Task: estimate the LAK on r²SCAN geometries result for a Ga atom (bonded to 5 O at 1.85 to 1.99 Å) in amorphous 2:3:1 indium-gallium-zinc oxide (sample 2, generated by quenching, no defect introduced) (remark: such values missed their lab check; a learned potential made the glass).
Answer: ⁷¹Ga QCC (C_Q) -6.8 MHz

Task: estimate the RPBE ΔSCF on r²SCAN+rVV10 geometries result for a surface Ru atom (bonded to O and 9 Ru, and to Cl of the adsorbate; 1.1 Å below the adsorbate-free surface's top heavy atom; one of 2 alike) beside intact adsorbed MoOCl4 on O(2×2)/Ru(0001) surface with hcp-site O at 1/4 ML coverage (surface concentration Γ = 0.99 nm⁻²) (remark: its lab check passed, but had no case like this; at best metastable, as a reacted form is lower).
Answer: Ru 3d5/2 core-level binding energy relative to E_F (calibrated against one experimental peak) 280.14 eV and Ru 3d5/2 relative binding energy (substrate line set to zero) 0.14 eV

Q: What does r²SCAN+rVV10 give for SiH4 adsorbed on Ge(111), with one Cl on each top Ge atom (coverage 0.80 per nm², intact)?
A: The surface deformation energy is 0.00 eV, the ΔE_def of the adsorbate is 0.00 eV, the interaction energy of adsorbate and substrate frozen in their adsorbed geometries is -0.13 eV, the adsorption energy contribution from nonlocal vdW correlation is -0.09 eV, the change in zero-point energy upon adsorption is 0.02 eV and the maximum harmonic frequency of the adsorbate is 2240 cm-1.

Task: estimate the ωB97X-D3(BJ) result for gaseous nPrNH2⁺ (doublet, cation of: propylamine).
Answer: net Hirshfeld charge on the CH3 fragment 0.12 e, min. signed Hirshfeld charge on one CH2 unit 0.12 e, most positive Hirshfeld charge on a single CH2 group 0.24 e, net Hirshfeld charge on the NH2 fragment 0.52 e, Hirshfeld spin population on the CH3 group 0.04 and lowest Hirshfeld spin population among the CH2 groups 0.13